Simulation summary

According to r²SCAN, BaAgAl₂ [R-3m, #166] has a first-neighbor distance r(Ag–Al) of 2.65 Å and a first-neighbor distance r(Ba–Al) of 3.62 Å.
According to r²SCAN, La2Al2Si [Cmcm] has a mean atoms-in-molecules (AIM) basin volume for La of 25.4 Å³, a mean atoms-in-molecules (AIM) basin volume for Al of 21.7 Å³ and a mean atoms-in-molecules (AIM) basin volume for Si of 33.7 Å³.
At the r2SCAN+U level, NaLi2CoF6 [P1] shows a TN of 1.3 K, a magnetic transition temperature (MFA) of 1.8 K, a Curie-Weiss temperature θCW of -0.72 K, a magnon bandwidth W of 0.33 meV, a speed of the fastest magnons of 0.13 km s⁻¹ and a minimum spin-wave velocity of 0.06 km s⁻¹.
According to r²SCAN, K3YSi2O7 [P63/mmc] has a number of 3p electrons per potassium atom in filled states of 6.0, a normalized first moment of the occupied K 3p projected density of states about the VBM of -12.02 eV, a number of 4d electrons per yttrium atom in filled states of 1.2, a normalized first moment of the occupied Y 4d projected density of states about the VBM of -2.71 eV, a number of 3p electrons per silicon atom in filled states of 0.9 and a normalized first moment of the occupied Si 3p projected density of states about the VBM of -3.70 eV.
At the r2SCAN+rVV10 level, Sr2AlSnTe5 [Cmc21] shows a main component Vzz of the EFG tensor at Al of -0.85 ×10²¹ V/m², an electric field gradient asymmetry η at the aluminum nucleus of 0.83, a magnitude of the Al quadrupole coupling constant of 3.02 MHz, a frequency of the uppermost Al NQR line of 0.821 MHz, a main component Vzz of the EFG tensor at Sn of -3.52 ×10²¹ V/m² and an electric field gradient asymmetry η at the tin nucleus of 0.66.
According to r2SCAN+rVV10 shifted to the HSE06 gap, C₁₆H₁₀BrF₃N₂O [P-1, #2] has a refractive index at 589 nm in a direction 17° from the a axis of 1.60, a principal refractive index at 589 nm (42° from b) of 1.73 and a principal refractive index at 589 nm (51° from b) of 1.88.
At the r2SCAN+rVV10 level, CaScBi [P4/nmm, #129] shows an average Bader charge of Ca of 1.34 e, an average Bader charge of Sc of 0.81 e and an average Bader charge of Bi of -2.14 e.
According to r2SCAN+U, LiCaNp₂O₈ [Cm, #8] has a main component Vzz of the EFG tensor at Li of -0.046 ×10²¹ V/m², an electric field gradient asymmetry η at the lithium nucleus of 0.74, a magnitude of the Li quadrupole coupling constant of 0.045 MHz, a frequency of the uppermost Li NQR line of 0.024 MHz, a main component Vzz of the EFG tensor at Ca of 2.20 ×10²¹ V/m² and an electric field gradient asymmetry η at the calcium nucleus of 0.59.
According to r2SCAN+rVV10, Er₆CoBr₁₀ [P-1, #2] has an elastic modulus c24 of -0.6 GPa, an elastic modulus c25 of -1.4 GPa, an elastic modulus c26 of -7.4 GPa, an elastic modulus c34 of -9.5 GPa, an elastic modulus c35 of -6.1 GPa and an elastic modulus c36 of 0.5 GPa.
At the r²SCAN level, MgAl2O4 [R3m] shows an elastic modulus c11 of 377 GPa, an elastic modulus c12 of 127 GPa, an elastic modulus c13 of 97.0 GPa, an elastic modulus c33 of 402 GPa, an elastic modulus c44 of 93.9 GPa and an elastic modulus c14 of 42.5 GPa.
According to r2SCAN+rVV10, SnGe₂Te₃ [Immm, #71] has an interband part of Im ε(ω) at a photon energy of 0.5 eV of 28, an interband part of Im ε(ω) at a photon energy of 0.75 eV of 56, an interband part of Im ε(ω) at a photon energy of 1 eV of 71, an interband part of Im ε(ω) at a photon energy of 1.25 eV of 80, an interband part of Im ε(ω) at a photon energy of 1.5 eV of 125 and an interband part of Im ε(ω) at a photon energy of 2 eV of 37.
At the r2SCAN+rVV10 level, AgS₂O₆Cl₂ [P-1, #2] shows a first-neighbor distance r(S–O) of 1.44 Å, a first-neighbor distance r(S–Cl) of 2.03 Å and a first-neighbor distance r(Ag–O) of 2.16 Å.
According to r²SCAN, ScRu₄ZnGa₂ [P4/mmm, #123] has an average Bader charge of Sc of 1.51 e, an average Bader charge of Ru of -0.61 e, an average Bader charge of Zn of 0.30 e and an average Bader charge of Ga of 0.32 e.
According to r2SCAN+rVV10, C16H12CdN6O4 [C2/c] has an energy above the convex hull of 205 meV/atom, a cohesive energy of 5.16 eV per atom and a density of 2.01 g/cm^3.
At the r2SCAN+U shifted to the HSE06 gap level, Ca₂LaMoO₆ [P2₁/c, #14] shows a static refractive index n(0) of 2.16, an ε_inf of 4.68, an index of refraction at 589 nm of 2.04, a long-wavelength refractive-index anisotropy of 0.090, a birefringence (λ = 589 nm) of 0.340 and a direct-transition absorption onset at α = 1 × 10⁴ cm⁻¹ of 1.91 eV.
At the r2SCAN+U shifted to the HSE06 gap level, NiMn2Ti3(PO4)6 [R3] shows a static refractive index n(0) of 1.82, an ε_inf of 3.29, an index of refraction at 589 nm of 1.86, a long-wavelength refractive-index anisotropy of 0.027, a birefringence (λ = 589 nm) of 0.028 and an Abbe number of 23.